MgGe2O5 (P-1), (110) surface, ending in O over O, O and O, from the bulk band edges
functional: DFT-r2SCAN
ionization potential: 8.0 eV

distorted inverse spinel lithium copper vanadate, (123) surface plane, terminated by O over half a plane of Li, V, 2 O, O, O, LiCu2 and O
functional: DFT-r2SCAN
outer atoms move out from slab middle (O): -0.11 Å

Mg2SnGeP4 (I-4, No. 82), Sn monovacancy
functional: r2SCAN with HSE06 band edges
remark: further charges may be stable
zero phonon line (electron capture at charge +1): 1.51 eV
relaxation energy (electron capture at charge +1): 0.53 eV
emission peak if radiative (electron capture at charge +1): 0.98 eV
emission width at 300 K (electron capture at charge +1): 0.40 eV

BaIr2In9 (P6/mmm), (10-10) surface, ending in half a plane of BaIn over 2 In
functional: DFT-r2SCAN
surface energy: 0.8 J/m2